In4GaP5 (I-4), (100) surface, 9.1 Å film; r2SCAN+D3(BJ)-ATM; ionization energy: 4.70 eV
monoclinic CrCo5(100) surface (C2/m), 3.7 Å film; PBEsol (remark: doubtful); mean distance to the nearest neighbour: 2.336 Å; distance between the film's outermost nuclei: 2.301 Å; shortest distance between two atoms: 2.301 Å
trigonal LiGeBiTe3(11-20) surface (P3m1), 8.5 Å film; LDA; ionization energy: 4.82 eV
rhombohedral ordered Mg0.4Cd0.6Se0.2Te0.8 (R3m); HSE06; volume: 33.3 Å³/atom
cubic Sc3SiC (Pm-3m), Pb(Si) defect, 1 in 8; r2SCAN+rVV10; density of states within about 0.4 eV of the Fermi level: 0.412 states/eV per atom
C15 TaV2; LDA; density of states within about 0.4 eV of the Fermi level: 1.339 states/eV per atom
hexagonal BaRh2Sn(10-10) surface (P63/mmc), 7.9 Å film; HSE06 (remark: doubtful); density of states within about 0.2 eV of the Fermi level: 0.514 states/eV per atom
L21 YAg2In(110) surface, 7.3 Å film; HSE06 (remark: doubtful: it includes the strain energy of another functional's geometry); surface energy: 1.08 J/m2